Simulation summary

Within DFT (PBEsol), SnLiKS₂ (space group C2/m) (P = 1 GPa) is found to have a volume of 24 Å³ per atom.

InRh₂Fe (space group P4/mmm) was studied in DFT (PBEsol), where its lowest optical phonon at the zone centre (negative if imaginary) equals 134.7 cm⁻¹.

CdNaKTe₂ (space group I4̄m2) was studied in DFT-LDA, where its lowest optical phonon at the zone centre (negative if imaginary) equals 57.87 cm⁻¹.

Within AM05, Mg4NbO5 (space group I4/m) is found to have a density of states within about 0.4 eV of the Fermi level of 0.410 states/eV per atom.

Within HSE06 hybrid DFT, MgZnSi2Sb3P (space group P1) (+0.8% uniaxial strain along [001]) is found to have a lowest optical phonon at the zone centre (negative if imaginary) of 62.69 cm⁻¹.

Within DFT (PBEsol), InAg₂LaO₄ (space group P3̄m1) (remark: doubtful) is found to have a mean electronic relative permittivity of 5.507 and a long-wavelength refractive index (mean over directions) of 2.347.

Within vdW-DF3-opt2, SrFeRhP2 (space group I-4m2) is found to have a density of states within about 0.2 eV of the Fermi level of 0.430 states/eV per atom.

Within DFT (PBEsol), Pt4Ni (space group C2/m) is found to have a net moment of 0.3 μB per atom.

Measurements on unstrained BAs (F-43m) find a smallest direct gap of 4.12 eV (298 K, ellipsometry). Within M11-L, cubic boron arsenide (space group F4̄3m) (+3% [001] uniaxial strain, lateral dimensions fixed) is found to have a computed smallest direct gap of 3.603 eV.

ZnCuNiSr (space group R3m) was studied in HSE06 hybrid DFT (remark: without LO-TO splitting), where its top optical phonon equals 224 cm⁻¹.

AlGa₂PSb₂ (space group P3m1) (uniaxial [11̄00] strain of +1.5%) was studied in r2SCAN+SOC, where its computed band gap equals 0.0 eV.

Within MS-B86bl, InFeMn₂ (space group F4̄3m) (remark: not the ground state; doubtful: it includes the strain energy of another functional's geometry) is found to have an energy of formation of 0.2 eV per atom.